DFT (r2SCAN) gives PrHoO2Te in I4mm a formation enthalpy of -3.20 eV per atom.
r2SCAN+rVV10 gives K2VF7 in Imm2 a formation enthalpy of -3.02 eV per atom.
DFT (r2SCAN) predicts that TlAlO2 in Pnma has a formation enthalpy of -2.33 eV per atom.
r2SCAN+rVV10 gives TlMo2TcTe3 in P21/m a formation enthalpy of -0.28 eV per atom.
DFT (r2SCAN) predicts that Na5Ir2(HF2)F10 in P-1 has a formation enthalpy of -2.28 eV per atom.
r2SCAN+rVV10 gives MoPoSe2 in P-6m2 a formation enthalpy of -0.45 eV per atom.
DFT (r2SCAN) predicts that TlVO2F2 in Amm2 has a formation enthalpy of -2.45 eV per atom.
r2SCAN+rVV10 gives HfBe2 in P63/mmc a formation enthalpy of -0.20 eV per atom.
r2SCAN+rVV10 gives Y3Sb5O12 in I-43m a formation enthalpy of -2.47 eV per atom.
r2SCAN+rVV10 predicts that SrSn3F8 in P4mm has a formation enthalpy of -2.87 eV per atom.
r2SCAN+rVV10 predicts that AuScS2 in R-3m has a formation enthalpy of -1.37 eV per atom.
DFT (r2SCAN) gives SrC4O4 in C2/m a formation enthalpy of -1.23 eV per atom.
DFT (r2SCAN) gives K3Ta3O6(BO3)2 in P-62m a formation enthalpy of -2.87 eV per atom.
r2SCAN+rVV10 gives Na2SrSbH in P42/mmc a formation enthalpy of -0.70 eV per atom.
rev-vdW-DF2 gives SbSeI in Pnma a formation enthalpy of -0.32 eV per atom. Experiment gives SbSeI (Pnma) a formation enthalpy of -22.3 kcal/mol (vapour pressure measurement).
DFT (r2SCAN) gives Cs2MoO4 in Cm a formation enthalpy of -2.23 eV per atom. As measured, Cs2MoO4 (rhombic, Pnma) has a formation enthalpy of -1514.6 kJ/mol, or -2.2425 eV/atom (298 K).
r2SCAN+rVV10 predicts that BaCaF6 in P2/m has a formation enthalpy of -3.11 eV per atom.
DFT (r2SCAN) gives MgHfAl2 in P4/mmm a formation enthalpy of -0.29 eV per atom.
r2SCAN+rVV10 gives Y2RuSi3 in P6/mmm a formation enthalpy of -0.82 eV per atom.
DFT (r2SCAN) gives Lu3B2N2 in R-3m a formation enthalpy of -1.47 eV per atom.
r2SCAN+U gives Na2NiO3 in C2/m a formation enthalpy of -1.31 eV per atom.
DFT (r2SCAN) predicts that BaPo2 in P42/mnm has a formation enthalpy of -0.81 eV per atom.
r2SCAN+rVV10 predicts that TlNdO2 in Fd-3m has a formation enthalpy of -2.41 eV per atom.
r2SCAN+D4 gives GeClF in P21/c a formation enthalpy of -1.56 eV per atom.
r2SCAN+rVV10 predicts that Ag2PbMgSe4 in I-4 has a formation enthalpy of -0.46 eV per atom.
r2SCAN+rVV10 predicts that IrSi3As3 in Cm has a formation enthalpy of -0.35 eV per atom.
DFT (PBEsol) predicts that CaPdSi3 in I4mm has a formation enthalpy of -0.60 eV per atom.
r2SCAN+rVV10 predicts that KSn3P3 in P3m1 has a formation enthalpy of -0.19 eV per atom.
optB86b-vdW predicts that PtAuTe3 in R3m (nonmagnetic calculation) has a formation enthalpy of -0.16 eV per atom.
DFT (r2SCAN) gives LiMgSBr in P4/nmm a formation enthalpy of -1.68 eV per atom.
r2SCAN+rVV10 predicts that KAuBr3 in C2/m has a formation enthalpy of -0.93 eV per atom.
rev-vdW-DF2 gives SrPbSnI6 in R3m a formation enthalpy of -0.93 eV per atom.